{"compound": "low-density non-crystalline InGaZnO4 (mass density 5.53 g/cm³)", "system": "O atom (bonded to 2 In and 2 Ga at 1.88 to 2.34 Å), quenched structure 3, no defects", "method": "LAK on r2SCAN geometries", "remark": "such values missed their lab check; a learned potential made the glass; the sign means little, as η is near 1", "quadrupole coupling C_Q of ¹⁷O [MHz]": 1.60}